PBEsol gives the RbHoS2 (11-20) surface [R-3m] (4.0-Å-thick slab) (remark: not the ground state) a net spin moment of 1.0 μB per atom.
r2SCAN predicts that NiAl2 [C2/m] has a ΔEf of -0.3 eV/atom.
r²SCAN+D3(BJ) gives a sheet of Pt4S3Se5 [Pm] (1 layer) a ΔEf of -0.4 eV/atom.
PBEsol gives the point defect Ge_{Al} in SrAl2Se4 [Cccm] (1 out of 16) a net μ_spin per cell of 1 Bohr magnetons and a maximum local spin moment of 0.161 Bohr magnetons.
PBEsol predicts that the CeCrS3 (010) surface [Pnma] (7.4-Å-thick slab) has a γ_surf of 0.9 J m-2.
r2SCAN gives the LaRuIrB2 (100) surface [I-4m2] (7.8-Å-thick slab) an average nearest-neighbor distance of 2.225 Å, a vertical distance between the film's topmost and bottommost nuclei of 6.169 Å and a minimum interatomic distance of 2.034 Å.
PET-OMat-S (machine-learned potential) predicts that the point defect Gd_{Ta} in orthorhombic LaTaO4 (1 out of 4) has an energy of substitution of 3.1 eV.
AM05 gives delta′-NbN [P63/mmc] an electronic density of states near the Fermi level (within about 0.4 eV) of 0.217 states/eV per atom.
AM05 gives a (001) film of Ti5MoMn6 (about 12 Å thick ({110} on the underlying cubic axes), with Hf for the outermost Ti) a work function Φ of 3.8 eV.
PBEsol predicts that the RhPt2B (100) surface [Pmmn] (8.3-Å-thick slab) (remark: doubtful: the cells may differ in a second way, such as a distortion that only some of them made, so their differences needn't come from the stated change) has an electronic density of states near the Fermi level (within about 0.2 eV) of 0.815 states/eV per atom.
r2SCAN predicts that SmPt2Ge2 [P4/nmm] has a net spin moment of 1.1 μB per atom.
r²SCAN+D3(BJ) predicts that Cu substituting for Se (site 1 of 3) in HfSe3 [P21/m] (1 in 24) (remark: doubtful) has an energy of substitution of 0.7 eV.
r2SCAN gives the Cs2ThCl6 (111) surface [Fm-3m] (6.2-Å-thick slab) a γ_surf of 0.1 J m-2.
LDA gives a neutral Pd vacancy (site 2 of 3) in CaPd6Cu6 [C2/m] (26-atom cell, from the pure elements) (remark: doubtful: it includes the strain energy of another functional's geometry) a formation energy E_f of 2.0 eV.
r2SCAN gives the point defect Ag_{Au} (5-fold site) in Sr2Au3Zn4Al [C222] (1 out of 9) (remark: doubtful: the cells may differ in a second way, such as a distortion that only some of them made, so their differences needn't come from the stated change) an energy of substitution of 1.0 eV.
HSE06 gives Zr2SiGeO8 [I-4m2] a ΔEf of -3.0 eV/atom.
vdW-DF-cx predicts that Nb3MoRu [Cmcm] has a calculated band gap of 0.0 eV.
r2SCAN predicts that the point defect Te_{Se} (next to 2 Cd and 4 Mg) in Mg2Cd4S3Se3 [P2/m] (1 out of 6) has an energy of substitution of 1.2 eV.
HLE17 gives the BeZnSe2 (110) surface [Pmn21] (10.2-Å-thick slab) a conduction band minimum below the vacuum level of 4.6 eV.
r2SCAN gives the (110) surface of VPd5Cu4 [P4/mmm] (8.5 Å film) a γ_surf of 1.6 J m-2.
PBE0 gives the point defect N_{O} in Ba2MnWO6 [I4/mmm] (1 out of 18) (remark: not the ground state) a calculated maximum bandgap in the neighbourhood of the Fermi energy of 1.545 eV, a calculated gap between the highest occupied and lowest unoccupied levels of 1.545 eV, a net μ_spin per cell of 14 Bohr magnetons and a maximum local spin moment of 4.318 Bohr magnetons.
PET-OMAD-S (machine-learned potential) gives the neutral point defect V_{Al} (12-fold site) in PtAl3 [Cmcm] (supercell size: 32 atoms, chemical potential limit: Al-rich) a formation energy E_f of 1.4 eV.
MS2 predicts that BaPd2Al9 [P6/mmm] has an electronic density of states near the Fermi level (within about 0.4 eV) of 0.344 states/eV per atom.
r2SCAN gives the (0001) surface of Ni3S2 [R32] (9.3 Å film) a work function Φ of 5.4 eV.
r²SCAN+D3(BJ) predicts that the Ti4AgAl5 (110) surface [P4/mmm] (8.0-Å-thick slab) has a work function Φ of 4.2 eV.
PBEsol predicts that the neutral point defect Ag_{i} in Sr2MgAg3Al4 [P-4m2] (supercell of 30 atoms) has an electronic density of states near the Fermi level (within about 0.4 eV) of 0.500 states/eV per atom.
LDA gives Ti3C2N [Immm] an electronic density of states near the Fermi level (within about 0.2 eV) of 0.270 states/eV per atom.
r2SCAN gives Y8C3NSe4 [R-3m] a cell parameter a of 7.490 Å and a c-axis lattice parameter of 19.58 Å.
r2SCAN predicts that Ni6In2N [Fm-3m] has a cell parameter a of 7.532 Å, a calculated density of 9.263 g/cm^3, an average nearest-neighbor distance of 2.063 Å and a minimum interatomic distance of 1.892 Å.
r2SCAN gives Na5LiBi2O8 [Cmmm] a me* of 0.57 mₑ.
HSE06 gives the Pb5Sn2Se7 (010) surface [C2/m] (13.4-Å-thick slab) an IP of 4.5 eV.
PBEsol predicts that LaTiSb2 [P4/nmm] has an elastic constant C33 of 109.2 GPa, an elastic constant C44 of 53.26 GPa, a νH of 0.272, a polycrystalline longitudinal sound velocity of 4.309 km/s, an isotropic aggregate VS of 2.410 km/s and a Debye temperature from elastic constants of 271.1 K.